Calculated properties

Pb7HgTe8 (space group Pmmm) by HSE → heat of formation -0.4 eV atom⁻¹